Simulation summary

Formula	Method	Remark	Result
Ni<sub>3</sub>Sn<sub>4</sub>/Si(001) stack	r2SCAN with HSE06 band edges	this method failed its lab check	electron barrier 0.60 eV; hole barrier 0.52 eV
K/ZnTe(110) stack	r2SCAN with HSE06 band edges	this method failed a lab check: a barrier's change between two contacts on one III–V crystal; this method failed a lab check: a barrier's change between two nitrides or other such compounds on Si or Ge	electron barrier 1.54 eV; hole barrier 0.42 eV
Ni3Sn4 on GaAs(110)	r2SCAN with HSE06 band edges	this method failed its lab check	electron barrier 0.78 eV; hole barrier 0.44 eV
Pd2B on AlN(10-10)	r2SCAN with HSE06 band edges	this method failed its lab check	electron barrier 2.26 eV; hole barrier 3.35 eV
TaNi<sub>3</sub>/c-BN(001) stack	r2SCAN with HSE06 band edges	this method failed its lab check	electron barrier 3.63 eV; hole barrier 2.15 eV
CaSi<sub>2</sub>/AlGaN<sub>2</sub>(10-10) stack	r2SCAN with HSE06 band edges	this method failed its lab check	electron barrier 1.36 eV; hole barrier 2.82 eV
Pnma IrSi(010) on P63mc AlN(0001)A	r2SCAN+rVV10 with HSE06 band edges	this method failed a lab check: a barrier's change between two metals on one substrate	electron barrier 2.62 eV; hole barrier 3.02 eV
Ho/Ga<sub>2</sub>AsP(110) stack	r2SCAN with HSE06 band edges	this method failed a lab check: a barrier's change between two contacts on one III–V crystal; this method failed a lab check: a barrier's change between two nitrides or other such compounds on Si or Ge; 4f levels left out	electron barrier 1.03 eV; hole barrier 0.78 eV
cubic CoSi<sub>2</sub>(110) on a tetragonal CaHI(001) substrate	r2SCAN+rVV10 with HSE06 band edges	this method failed a lab check: a barrier's change between two metals on one substrate	electron barrier 1.91 eV; hole barrier 2.01 eV
MoIr on AlN(0001)	r2SCAN with HSE06 band edges	this method failed its lab check	electron barrier 3.17 eV; hole barrier 2.43 eV
ScGa on Si(110)	r2SCAN with HSE06 band edges	this method failed its lab check	electron barrier 0.37 eV; hole barrier 0.75 eV
HfSi2 on Si(001), with segregated Sc	r2SCAN with HSE06 band edges	this method failed its lab check	electron barrier 0.36 eV; hole barrier 0.76 eV
WB2 on H-terminated diamond(111)	r2SCAN with HSE06 band edges	this method failed its lab check	electron barrier 4.81 eV; hole barrier 0.48 eV
Pt(111) on an Al<sub>2</sub>SiO<sub>5</sub>(001) (andalusite type) substrate	r2SCAN+rVV10 with HSE06 band edges	-	electron barrier 4.16 eV
Ti(10-11)/ML GaS junction	r2SCAN+rVV10 with HSE06 band edges	the sheet didn't stay whole; this method failed a lab check: a barrier's change between two contacts, against spectra	electron barrier 1.631 eV; hole barrier 1.644 eV
MoSi<sub>2</sub>/Si(001) stack, with interfacial S	r2SCAN with HSE06 band edges	this method failed its lab check	electron barrier 0.57 eV; hole barrier 0.55 eV
CoSi2 on InP(110)	r2SCAN with HSE06 band edges	this method failed a lab check: a barrier's change between two contacts on one III–V crystal; this method failed a lab check: a barrier's change between two nitrides or other such compounds on Si or Ge	electron barrier 0.43 eV; hole barrier 0.90 eV
Gd<sub>3</sub>Si<sub>5</sub>/AlN(000-1) stack	r2SCAN with HSE06 band edges	this method failed its lab check; 4f levels left out	electron barrier 2.43 eV; hole barrier 3.18 eV
Sb(01-12)/ML PtS<sub>2</sub> junction	r2SCAN+rVV10 with HSE06 band edges	this method failed a lab check: a barrier's change between two contacts, against spectra	electron barrier 0.625 eV; hole barrier 2.026 eV
tetragonal Nb<sub>5</sub>Se<sub>4</sub>(110) on an orthorhombic Ag<sub>2</sub>SiO<sub>3</sub>(001) substrate	r2SCAN+rVV10 with HSE06 band edges	this method failed a lab check: a barrier's change between two metals on one substrate	electron barrier 0.40 eV; hole barrier 1.62 eV
NbB<sub>2</sub>/AlGaN<sub>2</sub>(000-1) stack	r2SCAN with HSE06 band edges	this method failed its lab check	electron barrier 1.92 eV; hole barrier 2.26 eV
tetragonal NbPd<sub>3</sub>(001) on a cubic NbRuSb(100) substrate	r2SCAN+rVV10 with HSE06 band edges	this method failed a lab check: a barrier's change between two metals on one substrate	electron barrier 0.36 eV; hole barrier 0.63 eV
interface between amorphous Al<sub>2</sub>Mg<sub>2</sub>O<sub>5</sub> and Si	r2SCAN with hybrid band edges	a learned potential made the glass; this method failed its lab check	electron barrier 1.534 eV; hole barrier 3.94 eV
V<sub>3</sub>Sb/InAlP<sub>2</sub>(110) stack	r2SCAN with HSE06 band edges	this method failed its lab check	electron barrier 0.84 eV; hole barrier 1.39 eV
NiZn/SiGe(001) stack	r2SCAN with HSE06 band edges	this method failed its lab check	electron barrier 0.60 eV; hole barrier 0.43 eV
Ca<sub>5</sub>Au<sub>3</sub>/InAlAs<sub>2</sub>(001) stack	r2SCAN with HSE06 band edges	this method failed its lab check	electron barrier 0.22 eV; hole barrier 1.14 eV
ScGe/BeTe(001) stack	r2SCAN with HSE06 band edges	this method failed its lab check	electron barrier 1.08 eV; hole barrier 1.33 eV
cubic Nb(110) on a cubic Lu<sub>2</sub>O<sub>3</sub>(110) substrate	r2SCAN+rVV10 with HSE06 band edges	this method failed a lab check: a barrier's change between two metals on one substrate	electron barrier 1.42 eV; hole barrier 4.30 eV
Ru<sub>2</sub>P/InAlP<sub>2</sub>(110) stack	r2SCAN with HSE06 band edges	this method failed its lab check	electron barrier 0.77 eV; hole barrier 1.46 eV
LaGa<sub>2</sub>/β-Ga<sub>2</sub>O<sub>3</sub>(100) stack	r2SCAN with HSE06 band edges	this method failed its lab check	electron barrier 0.09 eV; hole barrier 4.09 eV
ScPd/InAlAs<sub>2</sub>(001) stack	r2SCAN with HSE06 band edges	this method failed its lab check	electron barrier 0.32 eV; hole barrier 1.04 eV
monolayer PtS2 on Bi(01-12)	r2SCAN+rVV10 with HSE06 band edges	this method failed a lab check: a barrier's change between two contacts, against spectra	electron barrier 0.616 eV; hole barrier 2.035 eV